Computed values

- bare GaAs(110), surface Ga atom (bonded to 3 As, and to O of the adsorbate; 0.4 Å below the adsorbate-free surface's top heavy atom; one of 2 alike) beside intact adsorbed O3, coverage 0.74 per nm²: r2SCAN+rVV10 (remark: at best metastable, as a reacted form is lower; a bond of the surface opens) shortest bond length Ga-As 2.45 Å, longest bond length Ga-As 2.55 Å, bond length Ga-O (to the adsorbate) 2.08 Å